We ran GGA-PBEsol on orthorhombic BeCdSeTe (space group Pmm2) and found that its maximum phonon frequency at Γ (simulation cell) is 463.2 1/cm and its excess enthalpy over a mechanical mixture of P-4m2 Be2SeTe and P-4m2 Cd2SeTe is 60.01 meV atom⁻¹.
We ran r2SCAN meta-GGA on monoclinic InGaAs2O8 (space group C2) and found that its maximum phonon frequency at Γ (simulation cell) is 940.6 1/cm.
When rhombohedral HfRu2Al intermetallic (space group R-3m) is calculated with PET-OMat-S (machine-learned potential), the maximum phonon frequency at Γ (simulation cell) is 276.6 1/cm.
We ran MACE-MPA-0 (machine-learned potential) on monoclinic GaZrN2 (gallium zirconium nitride) (space group C2/m) and found that its maximum phonon frequency at Γ (simulation cell) is 504.0 1/cm.
When orthorhombic Na3TaSe2S2 (space group Fmm2) is calculated with SevenNet-0 (machine-learned potential), the maximum phonon frequency at Γ (simulation cell) is 429.6 1/cm and the excess enthalpy over a mechanical mixture of I-42m Na3TaS4 and I-42m Na3TaSe4 is -4.088 meV atom⁻¹.
We ran r2SCAN meta-GGA on orthorhombic RbTlGeCl5Br (space group Imm2) and found that its maximum phonon frequency at Γ (simulation cell) is 303.5 1/cm and its excess enthalpy over a mechanical mixture of I4mm Rb2GeCl5Br and I4mm Tl2GeCl5Br is 0.680 meV atom⁻¹.
When BaPtCd (space group Cmcm) is calculated with PET-MAD-S 1.6 (machine-learned potential), the maximum phonon frequency at Γ (simulation cell) is 149.8 1/cm.
When Pb2Sn2S3Te (space group Pmmm) is calculated with MACE-MPA-0 (machine-learned potential), the maximum phonon frequency at Γ (simulation cell) is 210.4 1/cm.
We ran GGA-PBEsol on monoclinic ordered Zn0.5Cd0.5Se (space group Cm) and found that its maximum phonon frequency at Γ (simulation cell) is 209.8 1/cm.
When tetragonal Na3H2F (space group I4/mmm) is calculated with r2SCAN+D4, the maximum phonon frequency at Γ (simulation cell) is 928.3 1/cm.
When orthorhombic HfSnO4 (hafnium tin oxide) (space group Cmmm) (superlattice with 1/1 periodicity) is calculated with r2SCAN meta-GGA, the maximum phonon frequency at Γ (simulation cell) is 784.8 1/cm.
We ran SG4 on monoclinic Cd2CuInSe4 (cadmium copper indium selenide) (space group Cm) and found that its maximum phonon frequency at Γ (simulation cell) is 203.6 1/cm.
We ran GGA-PBEsol on zinc oxide and found that its maximum phonon frequency at Γ (simulation cell) is 531.2 1/cm.
When pyrite-type cobalt phosphosulfide is calculated with GGA-PBEsol, the maximum phonon frequency at Γ (simulation cell) is 470.9 1/cm.
We ran MACE-MPA-0 (machine-learned potential) on CuPt4 (space group Fmmm) and found that its maximum phonon frequency at Γ (simulation cell) is 203.6 1/cm.
We ran r2SCAN meta-GGA on orthorhombic ScNi2Zn intermetallic (space group Immm) and found that its maximum phonon frequency at Γ (simulation cell) is 271.0 1/cm.
When orthorhombic MgZnSn2O6 (magnesium zinc tin oxide) (space group Imm2) is calculated with rigid-ion Morse (force field) (remark: doubtful: it relaxed to a cell whose proportions differ from the given one's by over 8%), the maximum phonon frequency at Γ (simulation cell) is 867.3 1/cm and the excess enthalpy over a mechanical mixture of Amm2 ZnSnO3 and Amm2 MgSnO3 is 0.087 meV atom⁻¹.
When rhombohedral MnPtCl6 (manganese platinum chloride) (space group R-3) is calculated with HSE06 hybrid DFT, the maximum phonon frequency at Γ (simulation cell) is 348.4 1/cm.
We ran r2SCAN meta-GGA on Au3AlRh2S6 (space group C2/m) and found that its maximum phonon frequency at Γ (simulation cell) is 443.5 1/cm and its excess enthalpy over a mechanical mixture of R-3m AuRhS2 and R-3m AuAlS2 is -26.06 meV atom⁻¹.
When tetragonal LiAg2SO4F (space group P-42m) is calculated with HSE06 hybrid DFT, the maximum phonon frequency at Γ (simulation cell) is 1093 1/cm.
We ran r2SCAN meta-GGA on orthorhombic NaLi2Bi intermetallic (space group Immm) (remark: doubtful: two programs disagree under PBEsol) and found that its maximum phonon frequency at Γ (simulation cell) is 346.1 1/cm.
We ran r2SCAN meta-GGA on KBrCl2 (space group R-3m) and found that its maximum phonon frequency at Γ (simulation cell) is 271.6 1/cm and its excess enthalpy over a mechanical mixture of R-3m KBr3 and R-3m KCl3 is -82.80 meV atom⁻¹.
When tetragonal ordered Ge0.5Si2.5C (space group I-4) is calculated with SevenNet-0 (machine-learned potential), the maximum phonon frequency at Γ (simulation cell) is 637.8 1/cm and the excess enthalpy over a mechanical mixture of I-42m Ge3Si5 and I-42m C3Si5 is 129.1 meV atom⁻¹.
We ran HSE06 hybrid DFT on monoclinic MgCdZn2SeS3 (space group Cm) and found that its maximum phonon frequency at Γ (simulation cell) is 356.1 1/cm and its excess enthalpy over a mechanical mixture of I-42m MgCdZn2Se4 and I-42m MgCdZn2S4 is 4.534 meV atom⁻¹.
When InGa3As4 (space group Amm2) is calculated with PET-OMAD-S (machine-learned potential), the maximum phonon frequency at Γ (simulation cell) is 262.1 1/cm and the excess enthalpy over a mechanical mixture of P42/mnm InAs and P42/mnm GaAs is 15.70 meV atom⁻¹.
When orthorhombic LaScSe2O2 (space group Aea2) is calculated with GGA-PBEsol, the maximum phonon frequency at Γ (simulation cell) is 533.4 1/cm.
We ran PET-OMAD-S (machine-learned potential) on NbAl (space group Pnma) and found that its maximum phonon frequency at Γ (simulation cell) is 346.0 1/cm.
We ran MACE-MPA-0 (machine-learned potential) on NbO2 (space group Pa-3) and found that its maximum phonon frequency at Γ (simulation cell) is 425.3 1/cm.
When orthorhombic MnCo intermetallic (space group Pmmn) (lattice fixed to that of MnIr) is calculated with PET-OMat-S (machine-learned potential), the maximum phonon frequency at Γ (simulation cell) is 257.6 1/cm.
We ran PET-OMat-S (machine-learned potential) on MnCdTe2 (space group P-4m2) and found that its maximum phonon frequency at Γ (simulation cell) is 178.4 1/cm and its excess enthalpy over a mechanical mixture of F-43m CdTe and F-43m MnTe is -23.05 meV atom⁻¹.
We ran GGA-PBEsol on monoclinic SrLaI5 (strontium lanthanum iodide) (space group C2/c) and found that its maximum phonon frequency at Γ (simulation cell) is 143.3 1/cm.
We ran GFN1-xTB (tight binding) on monoclinic SnSi4Ge2C (space group Cm) and found that its maximum phonon frequency at Γ (simulation cell) is 620.7 1/cm and its excess enthalpy over a mechanical mixture of Cm SnSi6C and Cm SnGe6C is -96.23 meV atom⁻¹.